First-principles data

clean Rh(111) surface, surface Rh atom (bonded to H and 9 Rh; level with the adsorbate-free surface's top heavy atom; one of 4 alike) beside reacted SiH2Cl2 (split into Cl2Si (on Rh) and 2 × H (on Rh)), coverage = 1.01/nm2 | r²SCAN on r²SCAN+rVV10 geometries (remark: other products may be lower) | Bader charge of Rh (ground state): 0.00 e | Bader charge of Rh (with the core hole, counting its charge): -0.12 e